HfSrBaS4 (space group Cmmm) by M08-HX -> theoretical smallest direct gap 3.949 eV
IrFe6Si (space group R-3m) by PET-OMat-S (machine-learned potential) -> B0 154 GPa
CdZnHfMg (space group Cm) by PET-OMAD-S (machine-learned potential) -> mean atomic volume 18.7 Å3/atom
rock-salt BaO (space group Fm-3m), +4.5% shear strain between [001] and [110] by AM05 -> theoretical bandgap energy 1.97 eV; vs experimental value: unstrained BaO (Fm-3m): band gap 4.2 eV (single crystal)
NiP (space group Pnma), lattice parameters set to RuP values by optB88-vdW -> density of states within about 0.4 eV of the Fermi energy 0.565 states/eV per atom
epsilon1-Cu3Ge, uniaxial ε_[010] = +2.4%, ε⊥ = 0 by r2SCAN -> density of states within about 0.2 eV of the Fermi energy 0.265 states/eV per atom, strain energy 3.540 meV atom⁻¹, uniaxial stress (tension positive) 4.237 GPa
In3BSb4 (space group Amm2) by MACE-MPA-0 (machine-learned potential) -> Debye temperature (elastic) 179.4 K
C6BrCl2N3O6 (space group C2), at p = 1.5 GPa by r2SCAN+D3(BJ) -> mass density 2.208 g/cm³, average nearest-neighbor distance 1.364 Å, avg. 1NN shell distance (Br site) 1.864 Å
Mg4Sn3GeAs8 (space group P1), +2% uniaxial strain along [001], other dimensions held by r2SCAN -> electron effective mass 0.10 m₀
FeV11 (space group Immm) by r2SCAN -> B0 203 GPa
TiHfZrTaSe8 (space group Cm), at 2 GPa by r2SCAN+D3(BJ) -> maximum distance from Hf to its first-shell neighbors 2.672 Å, relative change in volume ΔV/V0 -4.839 %
SnSeO (space group P31), ε_biax = -0.5% in the (0001) plane by PBEsol -> electron effective mass 0.23 m₀
V2WC2 (space group Cmc21) by r2SCAN -> refractive index n (λ = 589 nm) 3.173, refractive index n (λ = 193 nm) 2.350
FeLaCN (space group P4/nmm), at p = 5 GPa by OFR2 -> mean atomic volume 11.7 Å3/atom
AlBa2O4 (space group I4/mmm), lattice parameters set to Ba2InO4 values by HSE06 -> density of states within about 0.2 eV of the Fermi energy 0.590 states/eV per atom
Mg6GeO8 (space group Fm-3m), ε_biax = -1.6% in the (001) plane by r2SCAN+rVV10 -> hole conductivity effective mass (directional harmonic mean) 1.310 m₀
In7PAs4Sb2 (space group R3m) by BEEF-vdW -> elastic tensor component C44 19.61 GPa, polycrystalline Poisson's ratio ν (Hill average) 0.280, HV (empirical estimate) 3.285 GPa, vL (polycrystal) 3.717 km s⁻¹, polycrystalline shear wave velocity 2.054 km s⁻¹, Debye temperature (elastic) 215.3 K
Cu2Ni9Fe (space group P4/mmm) by r2SCAN -> magnetic moment 0.70 μB/atom
ordered In0.5Ga0.5Se (space group Fd-3m) by PBEsol -> formation energy -0.41 eV per atom
ScAsO4 (space group P21/c) by PBEsol0 -> theoretical smallest direct gap 4.466 eV
CSi5 (space group R32), ε_biax = -1% in the (0001) plane by HSE06 -> mean atomic volume 15.8 Å3/atom
NbW2Se2Te4 (space group P3m1) by r2SCAN+rVV10 -> formation energy -0.38 eV per atom
Sc2InS (space group R3m) by r2SCAN -> mean atomic volume 21.1 Å3/atom
ordered HfCuGe0.5Si0.5Sb (space group P-4m2) by LDA -> density of states within about 0.2 eV of the Fermi energy 0.211 states/eV per atom
HfTaMo2Ge2 (space group P4mm) by PET-OMAD-S (machine-learned potential) -> mean atomic volume 16.4 Å3/atom
AgIn2F7 (space group R-3m) by AK13 (remark: doubtful) -> hole conductivity effective mass (directional harmonic mean) 7.690 m₀
GaPd6W (space group P4/mmm) by PBEsol -> density of states within about 0.2 eV of the Fermi energy 0.695 states/eV per atom
VKSe2O8 (space group C2/m) by r2SCAN -> mass density 3.473 g/cm³, average nearest-neighbor distance 1.777 Å, lattice parameter along the a axis 8.437 Å, b 5.421 Å, c 7.886 Å, angle β between the conventional lattice vectors a and c 94.56 deg
Mo2HfN2 (space group Immm) by PET-OMAD-S (machine-learned potential) -> formation energy -0.81 eV per atom
InCdZn2Ca2Ba (space group R3m) by LDA -> density of states within about 0.2 eV of the Fermi energy 0.711 states/eV per atom
AgNi2IrO6 (space group R3) by r2SCAN+rVV10 (remark: doubtful) -> mean atomic volume 10.5 Å3/atom
Cu3FeHf4 (space group Pmmm), ε_biax = +2.4% in the (001) plane by PBEsol -> mean atomic volume 16.3 Å3/atom